First-principles data

## Nb₃Ti₂Mo₂ (R-3m, No. 166)
PBEsol results
lowest q = 0 optical phonon frequency ν_opt (minus sign if imaginary): 123.1 cm-1

## Zr₂Ni₁₂Si₇ (P-3, No. 147)
MACE-MPA-0 (machine-learned potential) results
lowest q = 0 optical phonon frequency ν_opt (minus sign if imaginary): -88.09 cm-1

## Ca₂ScO₃F (P4/nmm, No. 129)
SevenNet-l3i5 (machine-learned potential) results
lowest q = 0 optical phonon frequency ν_opt (minus sign if imaginary): -121.2 cm-1

## C₁₁H₆ClO₃P (P-1, No. 2), at 3 GPa
PET-MAD-S 1.6+D3(BJ) (machine-learned potential) results
lowest q = 0 optical phonon frequency ν_opt (minus sign if imaginary): 66.16 cm-1

## KLiMnCl6 (P312)
MACE-MPA-0 (machine-learned potential) results
lowest q = 0 optical phonon frequency ν_opt (minus sign if imaginary): 43.84 cm-1

## ordered Hf₀.₅Zr₀.₅C (P4/mmm, No. 123)
PBEsol results
lowest q = 0 optical phonon frequency ν_opt (minus sign if imaginary): 185.5 cm-1

## MgPd₆Ga (P4/mmm, No. 123)
PBEsol results
lowest q = 0 optical phonon frequency ν_opt (minus sign if imaginary): 89.24 cm-1

## UNi₂In (Fm-3m, No. 225), +3.6% biaxial strain parallel to (001), zero out-of-plane strain
r2SCAN results
lowest q = 0 optical phonon frequency ν_opt (minus sign if imaginary): -78.08 cm-1

## TaPd₁₂ (Im-3, No. 204)
EAM (force field) results
lowest q = 0 optical phonon frequency ν_opt (minus sign if imaginary): 63.55 cm-1

## Ti2V3N5 (P-6m2)
SevenNet-l3i5 (machine-learned potential) results
lowest q = 0 optical phonon frequency ν_opt (minus sign if imaginary): 80.60 cm-1

## Ag4CuIn (F-43m)
r2SCAN results
lowest q = 0 optical phonon frequency ν_opt (minus sign if imaginary): -59.64 cm-1

## C₉H₇As₃ (P-1, No. 2), at 4 GPa
rVV10 results
lowest q = 0 optical phonon frequency ν_opt (minus sign if imaginary): 37.63 cm-1

## BaLaFeNbO₆ (Cm, No. 8)
SevenNet-0 (machine-learned potential) results
lowest q = 0 optical phonon frequency ν_opt (minus sign if imaginary): -64.81 cm-1

## ZnNbVO₆ (Cm, No. 8)
MACE-MPA-0 (machine-learned potential) results
lowest q = 0 optical phonon frequency ν_opt (minus sign if imaginary): -43.54 cm-1

## CoPt3 (Pmmn)
SevenNet-l3i5 (machine-learned potential) results
lowest q = 0 optical phonon frequency ν_opt (minus sign if imaginary): 70.43 cm-1

## HgZn4As3 (R-3m)
PET-OMAD-S (machine-learned potential) results
lowest q = 0 optical phonon frequency ν_opt (minus sign if imaginary): 22.75 cm-1